[DFT (r2SCAN)] Zn₂BaSb₂, slab model of the (100) surface, ca. 13 Å thick, in the ordered crystal's own setting, outermost Zn sites occupied by Cd: DOS within ~0.2 eV of EF = 0.420 states/eV per atom
[hybrid DFT (HSE06)] Al₂PtHf₆ (space group P6̄2m, hexagonal), zinc substituting for aluminum (ZnAl), substituted fraction x = 1/6: energy of substitution = 0.97 eV
[hybrid DFT (HSE06)] ZnSb₂ (space group P4₃2₁2, tetragonal), cadmium substituting for zinc (CdZn), substituted fraction x = 1/8: calculated largest energy gap near the Fermi level = 1.196 eV, calculated E_LUMO − E_HOMO = 1.196 eV
[DFT (r2SCAN)] Ti5NbC3N3 (space group P3m1), neutral Ti-on-Nb antisite, 48-atom cell: avg. 1NN radial relaxation around the defect (+ outward, − inward) = -0.035 angstrom, maximum host-atom displacement Δr_max = 0.038 angstrom
[DFT-PBEsol] InLa₂SrN (space group P4/mmm, tetragonal), neutral nitrogen vacancy (VN), vs. pure elements, 30 atoms/cell: formation energy E_f = 3.11 eV
[MACE-MPA-0 (machine-learned potential)] PdCsO₆I (space group P312, trigonal), neutral interstitial cesium (Csᵢ), vs. pure elements, 27 atoms/cell: formation energy E_f = -2.91 eV
[r2SCAN-L] Nb₂Hf₂C₃ (space group C2/m, monoclinic): DOS within ~0.2 eV of EF = 0.316 states/eV per atom
[HSE06+D3] As2OSe2 (space group C2/m): density ρ = 5.097 g/cc, average nearest-neighbor distance ⟨dNN⟩ = 2.160 angstrom, a-axis length = 10.97 angstrom, b-axis length = 3.916 angstrom, lattice parameter c = 10.04 angstrom, conventional unit cell angle β = 101.8 °
[DFT-PBEsol] NbV4Fe5 (space group P4/mmm): V/N = 11.8 Å3/atom
[AM05] BiSn₃Pd₄Ba₂ (space group C222, orthorhombic): DOS within ~0.4 eV of EF = 0.520 states/eV per atom
[HISS] Pd₃Te₄ (space group C2/m, monoclinic): calculated band gap = 0.00 eV; vs lab value: Pd1.5Te2 (alloy): band gap 0 eV (a metal, no gap)
[HSE06+D3(BJ)] CaP₂O₄H₄ (space group C2/c, monoclinic), neutral phosphorus vacancy (VP), 44-atom host supercell: calculated E_LUMO − E_HOMO = 2.822 eV, net μ_spin per cell = 1 μB, largest atomic spin magnetic moment = 0.138 μB
[DFT (r2SCAN)] MoSi2, (101) film, about 12 Å thick: DOS within ~0.2 eV of EF = 0.407 states/eV per atom
[DFT (r2SCAN)] ZnCu₆Pt (space group P6̄m2, hexagonal), silver substituting for copper (AgCu) (site 1 of 2), substituted fraction x = 1/18: a-axis length = 5.194 angstrom, lattice parameter c = 4.255 angstrom, average distance from the dopant site to its 12 nearest neighbors = 2.652 angstrom, relative variation of the volume per atom = 2.102 %
[hybrid DFT (HSE06)] HgAs2 (space group P-3m1), (10-11) surface, 8.4 Å film: workfunction = 4.60 eV
[DFT-PBEsol] Al₂CuRu (space group Fm3̄m, cubic): V/N = 13.0 Å3/atom